{"formula": "MnPd12Sb3", "sg": "P4/mmm", "case": "neutral point defect V_Sb (site 2 of 2), 32 atoms per supercell, pure elements as reference", "xc": "SevenNet-l3i5 (machine-learned potential)", "energy of formation [eV]": 2.37}
{"formula": "MgTiCu4", "sg": "F-43m", "case": "neutral point defect V_Ti, 24 atoms per supercell, pure elements as reference", "xc": "r2SCAN", "energy of formation [eV]": 1.10}
{"formula": "AgCuHgGeSe4", "sg": "I-4", "case": "neutral point defect V_Cu, 32 atoms per supercell, pure elements as reference", "xc": "PBEsol", "energy of formation [eV]": 0.48}
{"formula": "AuCu", "sg": "Pmma", "case": "neutral point defect V_Au, 32-atom supercell, Cu-rich conditions", "xc": "PET-MAD-S 1.6 (machine-learned potential)", "remark": "doubtful: it relaxed to a cell whose proportions differ from the given one's by over 8%", "energy of formation [eV]": 1.15}
{"formula": "ScInGaN3", "sg": "P3m1", "case": "neutral Ga vacancy (site 1 of 2), 36-atom cell, from the pure elements", "xc": "r²SCAN+D3(BJ)", "energy of formation [eV]": 7.03}
{"formula": "ordered ScSe0.25S0.75", "sg": "Pm-3m", "case": "neutral point defect V_Se, 32 atoms per supercell, pure elements as reference", "xc": "r2SCAN", "remark": "doubtful", "energy of formation [eV]": 3.39}
{"formula": "Mg2CdZn2O5", "sg": "R-3m", "case": "neutral point defect Cd_Mg, 40 atoms per supercell, pure elements as reference", "xc": "HSE06", "remark": "doubtful: it includes the strain energy of another functional's geometry", "energy of formation [eV]": 4.30}
{"formula": "molybdenum triiodide", "sg": "Pmmn", "case": "neutral point defect Mo_i, 32-atom supercell, Mo-rich conditions", "xc": "HSE06", "remark": "doubtful: it includes the strain energy of another functional's geometry", "energy of formation [eV]": 2.90}
{"formula": "PdCu6", "sg": "R-3m", "case": "neutral point defect V_Pd, 28-atom supercell, Cu-rich conditions", "xc": "r2SCAN", "energy of formation [eV]": 1.10}
{"formula": "SrCaAuAl", "sg": "Amm2", "case": "neutral point defect V_Ca, 24 atoms per supercell, pure elements as reference", "xc": "LDA", "remark": "doubtful: it includes the strain energy of another functional's geometry", "energy of formation [eV]": 2.29}
{"formula": "MgPt4PdSb", "sg": "P4/mmm", "case": "neutral point defect V_Mg, 28 atoms per supercell, pure elements as reference", "xc": "r2SCAN", "energy of formation [eV]": 3.68}
{"formula": "MnNi5Sb", "sg": "P4/mmm", "case": "neutral point defect V_Sb, 28 atoms per supercell, pure elements as reference", "xc": "PBEsol", "energy of formation [eV]": 3.48}
{"formula": "ZnInF5", "sg": "C2/c", "case": "neutral point defect V_F (site 3 of 3), 28 atoms per supercell, pure elements as reference", "xc": "PBEsol", "energy of formation [eV]": 4.33}
{"formula": "BeCdZn2S4", "sg": "Cm", "case": "neutral point defect V_S (site 6 of 8), 32 atoms per supercell, pure elements as reference", "xc": "vdW-DF3-opt2", "remark": "doubtful: it includes the strain energy of another functional's geometry", "energy of formation [eV]": 3.16}
{"formula": "Pt4Pd3Ni", "sg": "C2/m", "case": "neutral Pt vacancy (next to 3 Ni, 5 Pd and 4 Pt), 32-atom cell, from the pure elements", "xc": "SOGGA", "remark": "doubtful: it includes the strain energy of another functional's geometry", "energy of formation [eV]": 1.94}
{"formula": "rock-salt neptunium nitride", "case": "neutral point defect V_N, 32-atom supercell, N-rich conditions", "xc": "r2SCAN", "remark": "doubtful: it includes the strain energy of another functional's geometry", "energy of formation [eV]": 3.95}
{"formula": "CoVS3", "sg": "P2_1/m", "case": "neutral point defect Vac_S (4-fold site), 30 atoms per supercell, pure elements as reference", "xc": "LDA", "remark": "doubtful: it includes the strain energy of another functional's geometry", "energy of formation [eV]": 2.92}
{"formula": "Ca4Cu", "sg": "P-1", "case": "neutral point defect V_Ca (10-fold site), 30-atom supercell, Cu-rich conditions", "xc": "vdW-DF3-opt2", "remark": "doubtful: it includes the strain energy of another functional's geometry", "energy of formation [eV]": 0.80}
{"formula": "Zr3CN", "sg": "R3m", "case": "neutral point defect V_N, 35 atoms per supercell, pure elements as reference", "xc": "SevenNet-l3i5 (machine-learned potential)", "energy of formation [eV]": 3.10}
{"formula": "Ti2Ru2NiAl", "sg": "P3m1", "case": "neutral point defect Ni_Al, 36 atoms per supercell, pure elements as reference", "xc": "SevenNet-l3i5 (machine-learned potential)", "energy of formation [eV]": 1.43}
{"formula": "BaAgGa3", "sg": "I4mm", "case": "neutral point defect Ga_Ag, 25 atoms per supercell, pure elements as reference", "xc": "PBEsol", "energy of formation [eV]": -0.43}
{"formula": "V15Rh", "sg": "Pm-3m", "case": "neutral C interstitial, 32-atom cell, V-rich", "xc": "PBEsol", "energy of formation [eV]": -0.68}
{"formula": "SrMg6Al2", "sg": "P4/mmm", "case": "neutral Al vacancy, 72-atom cell, from the pure elements", "xc": "WC", "remark": "doubtful: it includes the strain energy of another functional's geometry", "energy of formation [eV]": 0.74}
{"formula": "Ca2ZnNSb", "sg": "P4/mmm", "case": "neutral point defect Zn_Ca, 30 atoms per supercell, pure elements as reference", "xc": "r2SCAN", "energy of formation [eV]": 3.02}
{"formula": "WMo3Se6Te2", "sg": "P-6m2", "case": "neutral point defect V_Se (site 3 of 3), 36 atoms per supercell, pure elements as reference", "xc": "rev-vdW-DF2", "remark": "doubtful: it includes the strain energy of another functional's geometry", "energy of formation [eV]": 3.18}
{"formula": "Sc2NiGa", "sg": "P4/mmm", "case": "neutral Ga vacancy, 32-atom cell, from the pure elements", "xc": "r2SCAN", "energy of formation [eV]": 1.71}
{"formula": "Ba2MoO4", "sg": "I4/mmm", "case": "neutral point defect V_Mo, 35 atoms per supercell, pure elements as reference", "xc": "r2SCAN", "energy of formation [eV]": 1.04}
{"formula": "SnGe5Si8", "sg": "R3m", "case": "neutral point defect H_i, 42 atoms per supercell, pure elements as reference", "xc": "r2SCAN", "energy of formation [eV]": 1.43}
{"formula": "potassium metaborate", "sg": "R-3c", "case": "neutral point defect V_O (4-fold site), 48 atoms per supercell, pure elements as reference", "xc": "LDA", "remark": "doubtful: it includes the strain energy of another functional's geometry", "energy of formation [eV]": 6.08}
{"formula": "Ca2Pt4ZnSi3", "sg": "P-4m2", "case": "neutral point defect V_Pt (site 2 of 3), 40 atoms per supercell, pure elements as reference", "xc": "r²SCAN+SOC", "remark": "doubtful: it includes the strain energy of another functional's geometry", "energy of formation [eV]": 1.64}
{"formula": "SrCa2Au", "sg": "P4mm", "case": "neutral point defect Au_Ca (next to 4 Au, 8 Ca and 1 Sr), 32 atoms per supercell, pure elements as reference", "xc": "r2SCAN", "remark": "doubtful: it includes the strain energy of another functional's geometry", "energy of formation [eV]": -0.27}
{"formula": "VBr2I", "sg": "Cmcm", "case": "neutral V vacancy, 32-atom cell, from the pure elements", "xc": "SevenNet-0 (machine-learned potential)", "remark": "doubtful: it includes the strain energy of another functional's geometry", "energy of formation [eV]": 2.18}